Calculated properties

| Crystal | Space group | Case | Theory | Remark | Result | observed |
|---|---|---|---|---|---|---|
| La6GaSb2 | - | (10-10) film, about 15 Å thick (on the ordered crystal's own axes), with Y for the outermost La | HSE06 | - | DOS within ~0.2 eV of EF 1.040 states/eV per atom | - |
| RuCoCu₂Al₆(11-20) surface | P3m1 | 8.2 Å film | r2SCAN | - | electron work function 4.62 eV | - |
| Ni2AuIn2 | P4/mbm | Hg substituting for In, 1 in 12 | TM | doubtful: it includes the strain energy of another functional's geometry | substitution energy 0.80 eV | - |
| Os₄Sb₄Te₃S | P1 | - | HSE06 | - | average distance between S and its 4 nearest neighbours 2.528 Å | - |
| PbS₂ | Pa-3 | - | PBEsol | - | theoretical smallest direct gap 1.017 eV | - |
| Ti2V3Fe | R-3m | - | optB88-vdW | - | DOS within ~0.4 eV of EF 1.101 states/eV per atom | - |
| BaCd(110) surface | Pm-3m | 14.7 Å film | r2SCAN | - | surface energy γ 0.47 J/m^2 | - |
| InAl₃AsSb₃(010) surface | Cm | 4.3 Å film | HSEsol | - | theoretical smallest direct gap 2.227 eV | - |
| InGa₂P₂As | P3m1 | silicon at the arsenic position (Si(As)) (site 2 of 2), 1 in 6 | GAM | - | substitution energy 1.51 eV | - |
| YRu2Ge2 | I4/mmm | As substituting for Ge, 1 in 10 | PBEsol | - | DOS within ~0.4 eV of EF 0.522 states/eV per atom | - |
| SrPdP | P213 | - | r2SCAN | - | mean atomic volume 22.1 Å3/atom | - |
| Li₂OsCl₆ | R-3 | 2D sheet, 1 layer | r2SCAN+SOC | - | E_vac − E_VBM 6.47 eV | - |
| Ti₆N₂O(10-10) surface | P-31m | 13.4 Å film | r2SCAN+D3(BJ)-ATM | - | surface energy γ 3.10 J/m^2 | - |
| 6H-BaFeO₃ | P6₃/mmc | manganese at the iron position (Mn(Fe)) (site 2 of 2), 1 in 6 | optB88-vdW | - | DOS within ~0.4 eV of EF 0.310 states/eV per atom; spin polarisation of the electronic states near the Fermi level -8.57 %; net spin magnetic moment per cell 21.11 μB; largest single-site spin moment (m_max) 3.676 μB | - |
| Rb2 S3 Si1 | C2/m | K substituting for Rb (5-fold site), 1 out of 12 | PBEsol | - | theoretical max. energy gap near EF 2.731 eV; theoretical energy of the lowest unoccupied state relative to the highest occupied state 2.731 eV | - |
| Mg₄IrCu(101) surface | P4/mmm | 9.1 Å film | vdW-DF | doubtful: it includes the strain energy of another functional's geometry | surface energy γ 1.24 J/m^2 | - |
| Ni₆Sn₇Bi | Pm | gallium at the tin position (Ga(Sn)) (site 5 of 7), 1 in 14 | LDA | - | DOS within ~0.4 eV of EF 0.475 states/eV per atom | - |
| stannite Cu₂ZnGeSe₄ | - | - | r2SCAN | - | lattice parameter a 5.579 Å; lattice parameter c 11.19 Å | a = 5.61 Å (reported as stannite, Cu/Zn disorder likely, X-ray diffraction) |
| MgNiSi(010) surface | Pnma | 7.9 Å film | r2SCAN | - | avg. NN distance rNN 2.394 Å; z_max − z_min of the slab's atomic positions 6.221 Å; closest atom–atom distance 2.213 Å | - |
| ordered Zr₀.₇₅Ti₀.₂₅As | P3m1 | - | r2SCAN | - | mean atomic volume 19.7 Å3/atom | - |
| ZrTa2Ir2Ga2 | R-3m | (10-11) surface, 11.1 Å film | r2SCAN | - | electron work function 4.63 eV | - |
| ordered WS₁.₅Se₀.₅ | P3m1 | phosphorus at the selenium position (P(Se)), 1 in 4 | MACE-MPA-0+D3(BJ) (machine-learned potential) | - | substitution energy 0.79 eV | - |
| Y₄Se₃O₂ | C2/m | - | r2SCAN | - | DOS within ~0.4 eV of EF 0.311 states/eV per atom | - |
| Al₂S₂Se | C2/m | 2D sheet, 4 layers | LDA | - | E_vac − E_VBM 6.08 eV | - |